| Compound | Symmetry | Functional | Remark | Formation energy [eV per atom] |
|---|---|---|---|---|
| K2AgVS4 | Fddd | PET-MAD-S 1.6+D3(BJ) (machine-learned potential) | - | -1.2 |
| HfZrVTe6 | Cm | r2SCAN+D3(BJ) | doubtful: it includes the strain energy of another functional's geometry | -0.8 |
| In8Si3GeO4 | C2 | DFT (PBEsol) | - | -0.4 |
| V5CrPd2 | P-4m2 | DFT (PBEsol) | - | -0.1 |
| Rh4NiPdZn6 | I4/mmm | MACE-MPA-0 (machine-learned potential) | - | -0.4 |
| HfZr2N | R-3m | PET-OMat-S (machine-learned potential) | - | -0.9 |
| AgCu8 | R-3 | SevenNet-l3i5 (machine-learned potential) | - | 0.0 |
| Cs2CuAuCl6 | I4/mmm | HSE06 hybrid DFT | - | -1.2 |
| Hf5Ru6Sn | Immm | OFR2 | - | -0.8 |
| GaAl3As3Sb | P3m1 | DFT-LDA | doubtful: it includes the strain energy of another functional's geometry | -0.3 |
| ordered Nb2WSi1.5Ge0.5 | Amm2 | MACE-MPA-0 (machine-learned potential) | - | -0.4 |
| ordered Si0.5Ge0.5BiTe3 | P31m | rev-vdW-DF2 | - | -0.2 |